Relaxed structures from a DFT study of interstitial O near the interface of HfO2 on Si(001)

They can include metastable forms and reference structures, such as a clean host or a free molecule. Learned potentials proposed many of the starting structures, and made any amorphous part.

A periodic cell (H4Hf39O91Si104, charge -1, net moment 1 μB), relaxed in r2SCAN:
238
Lattice="10.8885 0 0 0 10.8885 0 -0.3885 -0.5417 31.6355" pbc="T T T"
O 1.43 9.338 0.146
Si 7.33 8.009 0.163
O 1.225 4.114 0.262
Si 0.282 10.484 0.431
Si 5.352 10.586 0.379
Si 2.443 3.04 0.521
O 8.793 8.577 0.544
Si 7.468 3.096 0.724
Si 5.777 4.82 0.727
Si 0.016 5.154 0.658
Si 2.437 8.17 0.698
Si 1.315 1.298 1.692
Si 6.567 1.219 1.788
Si 9.521 9.456 1.758
Si 9.332 3.964 1.904
Si 6.61 6.648 1.92
Si 3.962 9.432 1.91
Si 3.975 3.994 1.972
Si 1.187 6.693 1.984
Si 10.756 2.549 3.142
Si 8.044 10.769 3.088
Si 2.598 -0.03 3.194
Si 5.258 2.542 3.274
Si 2.616 5.375 3.292
Si 8.083 5.408 3.277
Si 5.289 8.046 3.262
Si 10.715 8.087 3.269
Si 9.382 1.226 4.526
Si 1.211 3.955 4.547
Si 6.701 9.436 4.535
Si 6.662 3.986 4.558
Si 1.22 9.477 4.564
Si 3.919 1.245 4.66
Si 3.93 6.733 4.659
Si 9.411 6.734 4.666
Si 10.726 -0.092 5.933
Si 8.039 2.618 5.898
Si 10.779 5.333 5.946
Si 5.329 10.769 5.934
Si 2.556 2.636 5.962
Si 5.305 5.34 5.955
Si 2.559 8.109 5.956
Si 8.021 8.101 5.956
Si 1.187 1.277 7.301
Si 6.673 1.27 7.293
Si 3.928 3.997 7.325
Si 9.392 3.982 7.278
Si 1.223 6.716 7.322
Si 6.662 6.73 7.298
Si 3.949 9.438 7.303
Si 9.378 9.448 7.327
Si 2.577 -0.078 8.623
Si 8.042 5.367 8.615
Si 8.018 -0.078 8.68
Si 5.303 2.627 8.657
Si 10.736 2.646 8.657
Si 2.584 5.368 8.691
Si 5.288 8.072 8.657
Si 10.735 8.075 8.67
Si 3.907 1.272 10.011
Si 9.383 1.302 10.025
Si 1.201 3.999 10.041
Si 6.678 4.033 9.977
Si 3.955 6.727 10.05
Si 9.376 6.703 10.027
Si 6.625 9.443 10.029
Si 1.234 9.453 9.995
Si -0.11 -0.054 11.335
Si 8.035 2.706 11.343
Si 5.244 -0.08 11.376
Si 2.565 2.63 11.389
Si 5.327 5.348 11.375
Si 10.745 5.369 11.405
Si 7.97 8.041 11.355
Si 2.583 8.106 11.366
Si 6.592 1.39 12.624
Si 9.372 9.452 12.584
Si 3.956 3.987 12.722
Si 1.262 6.729 12.731
Si 1.212 1.282 12.79
Si 9.382 4.021 12.791
Si 6.643 6.687 12.801
Si 3.898 9.447 12.79
Si 8.002 0.006 13.786
Si 10.707 8.115 13.945
Si 5.285 2.658 14.126
Si 2.667 5.372 14.079
Si 5.238 8.046 14.13
Si 2.557 -0.065 14.189
Si -0.107 2.688 14.156
Si 8.013 5.336 14.196
Si 6.69 9.57 15.14
Si 9.247 1.286 15.28
Si 9.479 6.745 15.398
Si 1.124 9.393 15.426
Si 1.323 4.067 15.505
Si 3.971 1.278 15.564
Si 6.604 3.995 15.599
Si 3.935 6.687 15.624
Si 8.126 8.325 16.418
Si 10.329 10.579 16.548
Si 1.995 7.587 16.637
Si 5.565 -0.035 16.735
Si 0.345 5.846 16.694
Si 7.697 2.264 16.762
Si 2.919 2.947 16.88
Si 5.152 5.181 17.093
O 9.182 9.469 17.203
O 6.655 1.08 17.322
O 6.997 7.631 17.326
O 4.042 3.994 17.585
H 8.405 2.806 17.949
O 10.576 0.424 18.013
H 2.184 8.013 18.043
O 5.01 9.88 17.962
O -0.026 5.411 18.21
O 2.343 2.33 18.287
O 5.732 5.752 18.524
Hf 5.965 8.007 19
Hf 9.199 10.252 19.299
Hf 0.971 1.411 19.444
O 7.69 9.002 19.397
O 1.662 10.313 19.542
O 3.902 7.914 19.569
Hf 3.67 10.021 19.699
O 10.556 2.856 19.777
O 8.567 6.172 19.848
O 8.057 0.922 19.888
O 4.306 1.089 19.915
O 5.95 3.033 20.035
Hf 10.1 4.879 19.95
Hf 3.908 3.196 20.161
O 10.089 8.774 20.306
Hf 6.811 4.98 20.432
O 2.457 4.588 20.46
O 8.483 3.793 20.632
O 5.475 9.772 20.626
O 6.498 7.147 20.727
O 10.463 0.403 20.778
Hf 6.219 0.952 20.778
O 4.794 5.088 21.036
O 2.058 1.999 21.054
Hf 3.324 6.65 21.123
Hf 8.356 7.877 21.166
Hf 9.188 2.036 21.374
O 0.325 5.313 21.531
Hf 0.84 9.615 21.474
O 1.504 7.68 21.564
O 2.935 10.103 21.636
O 7.631 9.922 21.877
O 7.295 1.977 22.202
O 4.018 2.916 22.21
Hf 1.642 3.846 22.262
O 4.411 7.701 22.308
O 9.126 6.384 22.42
O 6.888 4.947 22.486
O 5.216 0.515 22.644
O -0.252 2.866 22.551
Hf 3.176 0.917 22.728
Hf 5.686 9.163 22.725
O 3.011 5.468 22.917
O 10.181 8.774 22.861
Hf 0.151 6.805 22.991
Hf 4.987 4.553 23.198
O 7.394 7.991 23.23
O 1.047 -0.193 23.257
O 9.198 0.812 23.424
O 2.017 2.316 23.669
Hf 8.605 9.789 23.718
Hf 7.838 6.026 24.008
Hf 0.19 1.538 24.092
Hf 6.806 1.533 24.134
O 0.845 5.085 24.059
O 1.623 7.782 24.327
O 5.913 3.268 24.42
O 6.679 10.409 24.402
O 3.261 -0.143 24.509
O 5.728 6.028 24.464
O 4.924 8.686 24.697
O 9.936 6.696 24.844
Hf 2.592 6.039 24.945
O 3.67 4.318 25.091
Hf 1.614 9.634 25.25
O 8.54 4.463 25.261
O 0.241 2.92 25.545
O 5.184 1.369 25.678
O 8.821 9.668 25.722
O 0.702 0.466 25.799
O 7.996 1.573 25.813
Hf 10.527 4.867 25.787
O 7.651 7.116 25.791
Hf 4.723 10.334 25.895
Hf 5.662 7.319 25.992
Hf 4.448 3.084 26.401
O 3.663 6.916 26.435
O 1.428 5.724 26.569
Hf 9.4 7.816 26.567
O 0.309 8.792 26.695
O 2.993 9.558 26.776
Hf 7.835 3.335 26.937
O 6.001 4.244 26.96
O 6.162 9.231 27.022
Hf 8.001 -0.103 27.342
O 2.546 2.741 27.324
Hf 0.502 1.89 27.365
O 9.828 3.453 27.405
O 9.909 6.058 27.535
O 9.806 0.556 27.889
O 6.09 6.778 27.948
O 4.474 0.312 27.974
O 7.115 1.718 28.09
Hf 2.456 6.758 28.139
O 8.896 8.933 28.232
O 1.411 0.274 28.555
O 3.771 5.324 28.63
O 4.749 2.949 28.732
Hf -0.11 9.761 28.705
O 7.864 4.363 28.8
Hf 3.045 9.992 28.811
Hf 10.232 4.699 29.043
Hf 5.952 5.031 28.97
O 1.57 8.514 28.984
O 0.623 3.034 29.098
Hf 2.621 3.651 29.149
O 4.174 8.3 29.056
Hf 6.145 8.466 29.071
O 6.87 -0.485 29.179
O 1.308 5.431 29.202
Hf 5.622 1.181 29.295
O 6.88 6.872 30.284
O 4.373 -0.167 30.607
O 10.26 10.244 30.568
O 2.83 2.403 30.728
O 5.192 4.664 30.807
H 7.283 2.244 30.872
O 9.827 5.136 30.929
H 2.712 6.952 31.181
O 5.986 8.833 31.428

A periodic cell (H4Hf39O91Si104), relaxed in r2SCAN:
238
Lattice="10.8885 0 0 0 10.8885 0 -0.3885 -0.5417 31.6355" pbc="T T T"
Si 7.571 7.993 0.044
Si 10.397 9.374 0.02
O 1.212 4.055 0.373
Si 5.655 10.641 0.483
Si 2.319 2.866 0.581
Si 2.367 8.057 0.59
Si 5.826 4.8 0.745
Si 0.009 5.125 0.711
Si 7.56 3.113 0.801
Si 3.95 9.485 1.735
Si 6.735 6.703 1.853
Si 1.12 1.161 2.03
Si 6.747 1.262 1.954
Si 3.988 3.895 1.967
Si 9.37 3.995 2.027
Si 1.247 6.667 2.038
Si 10.264 10.275 2.097
Si 5.347 8.126 3.14
Si 8.276 0.052 3.229
Si 2.732 -0.024 3.265
Si 5.369 2.596 3.343
Si 2.709 5.364 3.315
Si 8.151 5.513 3.318
Si 0.051 8.278 3.294
Si 10.804 2.682 3.364
Si 6.81 9.495 4.478
Si 6.75 4.075 4.611
Si 4.051 6.786 4.616
Si 9.517 6.902 4.621
Si 4.029 1.295 4.703
Si 9.471 1.364 4.746
Si 1.312 4.056 4.66
Si 1.428 9.505 4.702
Si 5.46 -0.065 5.943
Si -0.03 -0.042 6.01
Si 2.646 2.677 6.015
Si 8.091 2.739 6.026
Si 5.384 5.413 5.98
Si -0.033 5.478 5.962
Si 2.729 8.119 6.035
Si 8.089 8.175 5.957
Si 9.482 4.112 7.32
Si 6.747 6.797 7.316
Si 4.091 9.495 7.338
Si 9.451 9.508 7.348
Si 1.289 1.334 7.367
Si 6.739 1.332 7.351
Si 4.008 4.059 7.353
Si 1.314 6.786 7.374
Si 2.678 -0.037 8.66
Si 8.095 -0.024 8.718
Si -0.075 2.723 8.682
Si 5.36 2.683 8.705
Si 2.649 5.407 8.732
Si 8.109 5.447 8.665
Si -0.088 8.138 8.704
Si 5.391 8.126 8.704
Si 9.453 1.369 10.041
Si 6.743 4.088 10.005
Si 1.303 9.51 10.016
Si 3.971 1.324 10.055
Si 1.267 4.047 10.085
Si 4.024 6.779 10.069
Si 9.441 6.77 10.07
Si 6.707 9.495 10.072
Si -0.049 0.002 11.358
Si 5.302 -0.041 11.413
Si 2.614 2.668 11.436
Si 8.088 2.75 11.371
Si -0.097 5.409 11.441
Si 5.378 5.392 11.405
Si 2.633 8.146 11.389
Si 8.03 8.09 11.41
Si 6.641 1.433 12.648
Si 9.429 9.51 12.61
Si 1.254 1.323 12.826
Si 4.001 4.036 12.751
Si 9.421 4.059 12.819
Si 6.683 6.726 12.834
Si 1.302 6.777 12.751
Si 3.938 9.484 12.812
Si 8.035 0.043 13.821
Si -0.145 8.154 13.978
Si 2.692 5.41 14.111
Si 2.589 -0.039 14.216
Si -0.084 2.718 14.187
Si 5.32 2.691 14.155
Si 8.039 5.357 14.228
Si 5.261 8.074 14.158
Si 6.711 9.596 15.154
Si 9.268 1.322 15.312
Si 9.499 6.771 15.412
Si 1.339 4.095 15.521
Si 1.159 9.421 15.459
Si 3.993 1.308 15.578
Si 6.63 4.016 15.633
Si 3.951 6.724 15.653
Si 8.12 8.326 16.433
Si 10.334 10.589 16.553
Si 5.568 -0.021 16.75
Si 0.357 5.867 16.714
Si 2.006 7.61 16.673
Si 7.708 2.279 16.808
Si 2.916 2.957 16.894
Si 5.148 5.191 17.102
O 9.187 9.471 17.193
O 6.663 1.086 17.338
O 6.974 7.631 17.314
O 4.032 4.01 17.587
O 4.984 9.879 17.944
O 10.546 0.441 18.009
H 8.408 2.814 18
H 2.16 8.03 18.081
O -0.027 5.417 18.216
O 2.335 2.327 18.291
O 5.721 5.759 18.527
Hf 5.931 7.996 19.002
Hf 9.173 10.239 19.278
Hf 0.939 1.398 19.434
O 7.659 8.995 19.378
O 3.858 7.874 19.539
O 1.611 10.286 19.506
Hf 3.615 9.984 19.67
O 10.522 2.84 19.758
O 8.52 6.159 19.804
O 8.026 0.9 19.858
O 4.263 1.048 19.905
Hf 10.048 4.86 19.929
O 5.91 3.007 19.989
Hf 3.876 3.163 20.144
O 10.057 8.742 20.256
O 2.404 4.54 20.44
Hf 6.764 4.957 20.403
O 8.437 3.774 20.605
O 5.419 9.718 20.587
Hf 6.184 0.892 20.745
O 6.462 7.139 20.726
O 10.426 0.378 20.759
O 2.017 1.957 21.044
O 4.74 5.051 20.999
Hf 3.256 6.596 21.085
Hf 8.33 7.852 21.141
Hf 9.138 2.014 21.346
Hf 0.787 9.564 21.432
O 0.273 5.273 21.506
O 1.441 7.634 21.533
O 2.878 10.067 21.604
O 7.543 9.911 21.853
O 7.242 1.95 22.145
O 3.986 2.867 22.191
Hf 1.581 3.796 22.238
O 4.341 7.65 22.263
O 6.822 4.933 22.442
O 9.049 6.329 22.372
O 10.584 2.822 22.532
O 5.178 0.471 22.606
Hf 3.146 0.887 22.684
Hf 5.618 9.096 22.687
O 10.076 8.714 22.792
O 2.952 5.404 22.891
Hf 0.073 6.748 22.962
O 0.953 -0.293 23.245
Hf 4.943 4.502 23.176
O 7.337 7.966 23.216
O 9.131 0.784 23.384
O 1.956 2.251 23.637
Hf 8.535 9.759 23.676
O 0.765 5.016 24.02
Hf 7.745 5.99 23.97
Hf 0.133 1.474 24.064
Hf 6.743 1.521 24.072
O 1.541 7.696 24.29
O 3.193 -0.193 24.442
O 5.975 3.284 24.355
O 5.613 6.002 24.422
O 6.578 10.385 24.42
O 4.832 8.633 24.638
O 9.829 6.622 24.786
Hf 2.516 5.937 24.9
O 3.601 4.217 25.087
Hf 1.546 9.574 25.148
O 8.445 4.417 25.2
O 0.153 2.844 25.52
O 5.063 1.401 25.587
Hf 10.411 4.778 25.74
O 8.756 9.603 25.653
O 0.648 0.394 25.773
O 7.917 1.539 25.756
O 7.522 7.024 25.789
Hf 4.716 10.325 25.785
Hf 5.528 7.276 25.972
O 3.53 6.823 26.427
Hf 4.283 3.009 26.477
O 1.321 5.576 26.508
Hf 9.28 7.728 26.502
O 0.217 8.699 26.62
O 2.972 9.464 26.646
Hf 7.686 3.321 26.867
O 5.841 4.211 26.964
O 6.067 9.196 26.956
Hf 7.911 -0.118 27.247
Hf 0.377 1.825 27.35
O 2.387 2.687 27.363
O 9.691 3.372 27.354
O 9.827 5.982 27.488
O 9.72 0.463 27.835
O 4.385 0.32 27.908
O 5.861 6.782 27.942
O 7.056 1.734 28.027
Hf 2.222 6.56 28.067
O 8.746 8.831 28.125
O 1.305 0.184 28.529
Hf -0.187 9.648 28.54
Hf 2.96 9.898 28.575
O 4.592 2.91 28.741
O 7.762 4.383 28.74
O 3.603 5.261 28.704
O 1.561 8.384 28.839
Hf 10.025 4.59 29.026
Hf 5.82 5.032 28.96
Hf 6.197 8.487 29.029
O 6.86 -0.467 29.052
O 0.44 2.922 29.111
Hf 5.56 1.162 29.249
Hf 2.45 3.542 29.214
O 1.125 5.293 29.183
O 4.294 8.627 29.341
O 6.753 6.827 30.233
O 9.997 9.787 30.372
O 2.642 2.239 30.756
O 5.208 4.556 30.813
O 4.815 0.153 30.863
H 7.445 2.242 30.977
O 9.788 4.992 30.958
H 2.75 6.846 31.139
O 6.351 8.93 31.522
O 8.784 7.732 31.609
O 0.63 8.191 31.565

A periodic cell (H4Hf39O91Si104), relaxed in r2SCAN:
238
Lattice="10.8885 0 0 0 10.8885 0 -0.3885 -0.5417 31.6355" pbc="T T T"
O 1.432 9.34 0.144
Si 7.335 8.01 0.155
O 1.222 4.113 0.263
Si 0.282 10.485 0.421
Si 5.359 10.588 0.37
Si 2.442 3.041 0.51
O 8.801 8.568 0.544
Si 0.015 5.156 0.649
Si 7.472 3.099 0.711
Si 5.778 4.82 0.717
Si 2.441 8.17 0.683
Si 1.316 1.299 1.68
Si 9.524 9.457 1.748
Si 6.572 1.223 1.777
Si 9.332 3.965 1.894
Si 6.612 6.649 1.909
Si 3.966 9.433 1.896
Si 3.976 3.994 1.96
Si 1.19 6.695 1.97
Si 10.757 2.55 3.13
Si 8.045 10.771 3.076
Si 2.601 -0.03 3.18
Si 5.29 8.047 3.249
Si 5.262 2.544 3.261
Si 2.617 5.375 3.279
Si 8.084 5.409 3.266
Si 10.72 8.088 3.257
Si 9.384 1.228 4.512
Si 1.212 3.956 4.532
Si 6.663 3.988 4.545
Si 6.702 9.437 4.521
Si 1.224 9.478 4.55
Si 3.922 1.246 4.642
Si 3.931 6.734 4.643
Si 9.414 6.736 4.649
Si 10.729 -0.091 5.921
Si 2.558 2.637 5.947
Si 8.039 2.619 5.888
Si 5.306 5.34 5.943
Si 10.779 5.333 5.934
Si 2.56 8.11 5.945
Si 8.023 8.102 5.943
Si 5.331 10.77 5.923
Si 1.19 1.279 7.286
Si 6.672 1.272 7.282
Si 3.929 3.997 7.311
Si 9.391 3.984 7.265
Si 1.222 6.718 7.31
Si 6.662 6.731 7.283
Si 3.949 9.441 7.29
Si 9.38 9.449 7.313
Si 2.577 -0.075 8.618
Si 10.739 2.648 8.649
Si 8.04 5.368 8.61
Si 5.289 8.074 8.649
Si 8.018 -0.078 8.674
Si 5.303 2.63 8.653
Si 2.583 5.368 8.685
Si 10.735 8.078 8.665
Si 3.908 1.274 10.006
Si 9.386 1.303 10.015
Si 1.201 3.999 10.035
Si 6.678 4.033 9.973
Si 3.955 6.728 10.041
Si 9.373 6.705 10.02
Si 6.626 9.442 10.021
Si 1.234 9.455 9.988
Si -0.108 -0.052 11.339
Si 8.037 2.706 11.345
Si 5.246 -0.081 11.379
Si 2.565 2.632 11.393
Si 5.326 5.351 11.378
Si 10.741 5.368 11.405
Si 7.967 8.042 11.36
Si 2.583 8.109 11.366
Si 6.595 1.389 12.625
Si 9.371 9.455 12.586
Si 3.952 3.994 12.725
Si 1.254 6.737 12.726
Si 1.212 1.284 12.794
Si 9.379 4.022 12.794
Si 6.639 6.69 12.806
Si 3.897 9.448 12.792
Si 8.001 0.007 13.806
Si 10.705 8.119 13.963
Si 5.287 2.663 14.134
Si 2.659 5.381 14.091
Si 5.235 8.049 14.142
Si 2.558 -0.065 14.198
Si -0.111 2.69 14.165
Si 8.01 5.336 14.207
Si 6.691 9.566 15.154
Si 9.25 1.288 15.296
Si 9.474 6.743 15.412
Si 1.128 9.394 15.442
Si 1.317 4.067 15.511
Si 3.971 1.281 15.567
Si 6.604 3.997 15.611
Si 3.929 6.694 15.635
Si 8.12 8.321 16.442
Si 10.329 10.578 16.569
Si 5.561 -0.033 16.749
Si 0.342 5.842 16.712
Si 1.992 7.588 16.661
Si 7.698 2.268 16.784
Si 2.913 2.944 16.887
Si 5.145 5.184 17.106
O 9.182 9.465 17.208
O 6.654 1.081 17.324
O 6.979 7.63 17.33
O 4.032 3.997 17.573
O 10.567 0.426 18.024
H 8.404 2.809 17.971
O 4.999 9.882 17.96
H 2.174 8.007 18.068
O -0.024 5.406 18.222
O 2.329 2.319 18.277
O 5.72 5.753 18.531
Hf 5.959 8.009 19.023
Hf 9.196 10.253 19.318
O 7.693 8.997 19.394
Hf 0.97 1.413 19.462
O 1.656 10.311 19.543
O 3.896 7.913 19.569
Hf 3.663 10.023 19.709
O 10.552 2.855 19.78
O 8.562 6.167 19.843
O 8.056 0.927 19.89
O 4.308 1.087 19.915
O 5.955 3.032 20.034
Hf 10.095 4.876 19.968
Hf 3.916 3.195 20.19
O 10.091 8.769 20.309
Hf 6.814 4.974 20.447
O 2.46 4.583 20.466
O 5.478 9.762 20.619
O 8.484 3.792 20.65
O 6.5 7.144 20.738
O 10.462 0.4 20.787
Hf 6.219 0.944 20.783
O 4.796 5.083 21.046
O 2.063 1.999 21.061
Hf 3.32 6.646 21.131
Hf 8.361 7.875 21.173
Hf 9.185 2.032 21.389
O 0.33 5.313 21.536
Hf 0.839 9.61 21.481
O 1.506 7.677 21.567
O 2.933 10.1 21.639
O 7.638 9.92 21.869
O 7.289 1.973 22.206
O 4.027 2.907 22.225
Hf 1.641 3.846 22.273
O 4.41 7.7 22.309
O 9.126 6.378 22.416
O 6.89 4.941 22.495
O 5.214 0.501 22.643
O -0.251 2.866 22.555
Hf 3.175 0.91 22.741
Hf 5.688 9.157 22.728
O 3.012 5.466 22.921
O 10.18 8.77 22.86
Hf 0.152 6.804 22.996
Hf 4.989 4.553 23.211
O 7.4 7.991 23.23
O 1.047 -0.195 23.26
O 9.199 0.814 23.421
O 2.017 2.314 23.674
Hf 8.606 9.79 23.72
Hf 7.841 6.025 24.012
Hf 0.19 1.536 24.097
Hf 6.805 1.532 24.14
O 0.846 5.082 24.061
O 1.62 7.781 24.328
O 5.918 3.27 24.432
O 6.684 10.406 24.4
O 3.258 -0.147 24.514
O 5.73 6.03 24.464
O 4.925 8.687 24.695
O 9.935 6.695 24.843
Hf 2.592 6.04 24.948
O 3.672 4.319 25.092
O 8.542 4.462 25.261
Hf 1.611 9.63 25.254
O 0.242 2.918 25.548
O 5.182 1.365 25.672
O 8.828 9.668 25.722
O 0.7 0.463 25.802
O 7.999 1.572 25.811
Hf 10.528 4.865 25.787
O 7.651 7.116 25.792
Hf 4.723 10.332 25.896
Hf 5.662 7.319 25.992
Hf 4.45 3.083 26.399
O 3.663 6.918 26.436
O 1.428 5.724 26.57
Hf 9.398 7.815 26.569
O 0.31 8.787 26.702
O 2.993 9.554 26.778
Hf 7.835 3.336 26.934
O 6.001 4.246 26.959
O 6.164 9.231 27.02
Hf 8.004 -0.102 27.34
O 2.547 2.743 27.322
Hf 0.502 1.889 27.367
O 9.827 3.452 27.405
O 9.908 6.056 27.533
O 9.806 0.555 27.89
O 6.091 6.778 27.945
O 4.473 0.315 27.969
O 7.114 1.72 28.085
Hf 2.452 6.758 28.138
O 8.894 8.932 28.232
O 1.411 0.274 28.557
O 3.769 5.329 28.63
O 4.75 2.954 28.731
Hf -0.109 9.76 28.699
O 7.864 4.363 28.799
Hf 3.045 9.992 28.808
Hf 10.228 4.699 29.039
Hf 5.952 5.031 28.962
O 1.573 8.515 28.99
O 0.623 3.036 29.099
Hf 2.62 3.655 29.142
O 4.182 8.307 29.063
Hf 6.152 8.468 29.063
O 6.87 -0.482 29.177
O 1.306 5.433 29.202
Hf 5.622 1.183 29.286
O 6.884 6.872 30.281
O 4.378 -0.159 30.609
O 10.255 10.245 30.564
O 2.832 2.404 30.723
O 5.189 4.668 30.803
H 7.298 2.245 30.865
O 9.821 5.14 30.928
H 2.716 6.951 31.169
O 5.997 8.838 31.432

A periodic cell (H4Hf39O91Si104), relaxed in r2SCAN:
238
Lattice="10.8885 0 0 0 10.8885 0 -0.3885 -0.5417 31.6355" pbc="T T T"
O 1.203 4.119 0.25
Si 7.233 7.926 0.19
O 1.138 9.197 0.156
Si 5.33 10.56 0.369
Si 2.437 3.061 0.527
Si 10.874 5.147 0.65
Si 2.302 8.161 0.635
Si 7.412 3.07 0.716
Si 5.713 4.781 0.707
O 8.709 8.346 0.694
O 9.866 10.583 0.797
Si 1.332 1.272 1.551
Si 6.499 1.206 1.79
Si 3.87 9.411 1.837
Si 9.299 9.426 1.784
Si 9.286 3.946 1.868
Si 6.492 6.59 1.926
Si 3.931 4.013 1.982
Si 1.143 6.679 1.982
Si 10.724 2.484 3.041
Si 2.553 -0.02 3.126
Si 7.886 10.728 3.143
Si 8.035 5.398 3.246
Si 5.175 8.022 3.228
Si 10.695 8.138 3.211
Si 5.205 2.547 3.264
Si 2.552 5.362 3.299
Si 9.328 1.204 4.471
Si 1.132 3.914 4.496
Si 6.624 3.981 4.539
Si 1.19 9.494 4.529
Si 3.857 1.239 4.625
Si 9.366 6.768 4.596
Si 6.565 9.402 4.554
Si 3.857 6.721 4.66
Si 10.678 -0.093 5.9
Si 2.494 2.629 5.93
Si 8.003 2.606 5.867
Si 5.26 5.332 5.936
Si 10.718 5.337 5.886
Si 2.5 8.119 5.944
Si 7.959 8.089 5.929
Si 5.242 10.769 5.94
Si 9.343 3.988 7.241
Si 1.136 1.273 7.277
Si 6.628 1.265 7.266
Si 3.876 3.987 7.294
Si 1.163 6.709 7.287
Si 6.615 6.719 7.281
Si 3.882 9.437 7.306
Si 9.327 9.443 7.29
Si 2.518 -0.075 8.624
Si 5.26 2.626 8.638
Si 10.694 2.655 8.633
Si 7.996 5.36 8.603
Si 5.246 8.072 8.644
Si 10.683 8.071 8.647
Si 7.976 -0.081 8.66
Si 2.537 5.367 8.666
Si 3.868 1.272 9.999
Si 9.345 1.305 10.001
Si 1.163 3.998 10.023
Si 6.636 4.026 9.966
Si 3.913 6.723 10.03
Si 9.331 6.701 10.012
Si 1.183 9.447 9.983
Si 6.589 9.44 10.013
Si 10.74 -0.05 11.331
Si 8.002 2.705 11.338
Si 5.213 -0.081 11.372
Si 2.531 2.636 11.385
Si 5.289 5.351 11.37
Si 10.708 5.369 11.397
Si 7.933 8.043 11.354
Si 2.547 8.108 11.359
Si 6.567 1.387 12.622
Si 9.338 9.455 12.581
Si 3.921 3.994 12.721
Si 1.225 6.735 12.722
Si 1.182 1.285 12.785
Si 9.351 4.022 12.787
Si 6.608 6.69 12.799
Si 3.868 9.447 12.785
Si 7.976 0.01 13.806
Si 10.681 8.122 13.957
Si 5.263 2.666 14.13
Si 2.636 5.383 14.09
Si 5.211 8.053 14.139
Si 2.534 -0.061 14.191
Si -0.134 2.693 14.161
Si 7.987 5.341 14.2
Si 6.672 9.566 15.155
Si 9.233 1.29 15.295
Si 9.456 6.745 15.409
Si 1.109 9.396 15.435
Si 1.301 4.067 15.512
Si 3.954 1.281 15.564
Si 6.585 4 15.606
Si 3.912 6.696 15.635
Si 8.113 8.33 16.442
Si 10.32 10.585 16.57
Si 5.549 -0.029 16.749
Si 0.328 5.846 16.709
Si 1.976 7.594 16.659
Si 7.682 2.274 16.78
Si 2.907 2.949 16.887
Si 5.138 5.19 17.109
O 9.174 9.473 17.212
O 6.637 1.089 17.326
O 6.979 7.639 17.34
O 4.027 4 17.58
O 10.576 0.425 18.029
H 8.388 2.818 17.966
O 4.999 9.889 17.969
H 2.159 8.014 18.067
O -0.027 5.411 18.223
O 2.334 2.321 18.283
O 5.721 5.755 18.534
Hf 5.969 8.018 19.033
Hf 9.209 10.253 19.326
O 7.708 8.998 19.408
Hf 0.982 1.414 19.466
O 3.907 7.921 19.58
O 1.67 10.315 19.554
Hf 3.677 10.03 19.718
O 10.568 2.86 19.791
O 8.071 0.928 19.898
O 4.319 1.095 19.93
O 8.578 6.173 19.86
O 5.969 3.036 20.041
Hf 10.112 4.881 19.974
Hf 3.929 3.203 20.189
O 10.106 8.773 20.325
Hf 6.829 4.981 20.448
O 2.477 4.593 20.474
O 8.499 3.796 20.65
O 5.497 9.771 20.625
O 6.513 7.149 20.747
O 10.477 0.405 20.799
Hf 6.234 0.958 20.792
O 2.078 2.009 21.065
O 4.814 5.089 21.054
Hf 3.341 6.653 21.139
Hf 8.375 7.879 21.185
Hf 9.203 2.039 21.392
O 0.346 5.319 21.546
Hf 0.857 9.618 21.491
O 1.525 7.684 21.578
O 2.951 10.108 21.65
O 7.663 9.918 21.888
O 7.313 1.979 22.215
O 4.05 2.913 22.228
Hf 1.658 3.852 22.278
O 4.429 7.71 22.319
O 9.153 6.388 22.435
O 6.915 4.952 22.496
O -0.236 2.869 22.567
O 5.241 0.505 22.651
Hf 3.203 0.922 22.741
Hf 5.711 9.164 22.734
O 3.034 5.47 22.928
O 10.208 8.782 22.881
Hf 0.178 6.814 23.006
Hf 5.015 4.555 23.216
O 7.422 7.993 23.247
O 1.077 -0.187 23.274
O 9.213 0.816 23.447
O 2.038 2.32 23.678
Hf 8.628 9.787 23.743
Hf 7.866 6.024 24.021
Hf 0.212 1.54 24.107
O 0.871 5.092 24.069
Hf 6.853 1.542 24.158
O 1.655 7.794 24.339
O 5.959 3.279 24.43
O 6.711 10.416 24.419
O 3.299 -0.132 24.519
O 5.762 6.034 24.474
O 4.959 8.693 24.703
O 9.974 6.712 24.866
Hf 2.622 6.046 24.952
O 3.706 4.326 25.096
Hf 1.668 9.65 25.245
O 8.578 4.47 25.276
O 0.279 2.926 25.554
O 5.223 1.382 25.68
O 0.721 0.461 25.814
O 8.039 1.575 25.842
Hf 10.561 4.874 25.799
O 7.688 7.121 25.802
O 8.864 9.674 25.755
Hf 4.78 10.344 25.902
Hf 5.696 7.325 25.999
Hf 4.487 3.095 26.41
O 3.698 6.927 26.433
O 1.463 5.731 26.578
Hf 9.423 7.812 26.587
O 0.359 8.786 26.726
O 3.045 9.566 26.774
Hf 7.874 3.346 26.962
O 6.04 4.248 26.972
O 6.214 9.233 27.033
O 2.586 2.748 27.331
Hf 8.058 -0.094 27.381
Hf 0.557 1.914 27.371
O 9.872 3.466 27.419
O 9.943 6.066 27.551
O 6.144 6.78 27.947
O 4.545 0.311 27.971
O 9.862 0.569 27.959
O 7.173 1.72 28.12
Hf 2.507 6.761 28.141
O 8.986 8.948 28.278
O 1.478 0.282 28.531
O 3.819 5.322 28.596
Hf 0.001 9.759 28.623
O 4.788 2.937 28.737
O 7.888 4.359 28.816
Hf 3.119 10.002 28.812
Hf 5.984 5.04 28.987
O 4.223 8.293 29.047
O 1.647 8.526 28.998
O 0.676 3.041 29.104
Hf 10.292 4.709 29.055
Hf 6.185 8.459 29.077
O 6.922 -0.493 29.198
Hf 2.677 3.658 29.165
O 1.361 5.438 29.213
Hf 5.676 1.188 29.31
O 6.838 6.823 30.298
O 4.389 -0.182 30.586
O 2.855 2.424 30.746
O 5.13 4.652 30.794
H 7.233 2.202 30.865
O 9.827 5.153 30.917
H 2.598 6.961 31.121
O 5.994 8.816 31.44
Si -0.016 10.111 31.519
